We ran MACE-MPA-0 (machine-learned potential) on trigonal ScLuTi₂O₆ (P3̄m1, No. 164) and found that its lowest q = 0 optical phonon frequency ν_opt (minus sign if imaginary) is 69.54 cm^-1.
We ran PET-MAD-S 1.6 (machine-learned potential) on CuInAsCl (I212121) and found that its lowest q = 0 optical phonon frequency ν_opt (minus sign if imaginary) is 30.96 cm^-1.
When an ultrathin sheet of WSSe (-2.4% in-plane biaxial strain) is calculated with GFN1-xTB (tight binding), the lowest q = 0 optical phonon frequency ν_opt (minus sign if imaginary) is 216.6 cm^-1.
When a sheet of MoWS4 (+1.5% biaxial strain in its plane) is calculated with Stillinger-Weber (force field), the lowest q = 0 optical phonon frequency ν_opt (minus sign if imaginary) is 140.2 cm^-1.